DFT results

- NaInGe2O6 in C2/c, P substituting for O (2-fold site), 1 in 24: GGA-PBEsol substitution energy 5.04 eV
- monoclinic ordered Hf$_{0.25}$Zr$_{1.75}$S in C2/m, no. 12, pair in the close arrangement: GFN1-xTB (tight binding) density of states within about 0.4 eV of the Fermi level 4.124 states/eV per atom, interaction energy of the pair (negative for attraction) -1.408 eV
- MnSbS2Cl in Pnma, (010) surface, 3.8 Å film: r²SCAN (remark: not the ground state) ionization potential 6.02 eV
- orthorhombic Fr$_2$Sb$_2$As in Fmmm, no. 69: MN12-SX computed band gap 0.59 eV
- tetragonal SnGaMn(001) surface in I4/mmm, no. 139, 18.3 Å slab: r²SCAN (remark: doubtful) surface energy 0.69 J/m²
- trigonal Cs$_3$ClBr$_2$(10$\bar{1}$0) surface in P$\bar{3}$m1, no. 164, 4.3 Å slab: PBEsol+D3(BJ) (remark: doubtful: it includes the strain energy of another functional's geometry) surface energy 0.31 J/m²
- LiInSi2O6 in C2/c, (001) surface, 10.1 Å film: vdW-DF-C09 ionization potential 6.02 eV
- orthorhombic Ni$_5$V$_3$ in Pbam, no. 55, neutral vacant Ni site (site 1 of 3), Ni-rich limit, 32-atom supercell: PET-OMat-S (machine-learned potential) formation energy 2.09 eV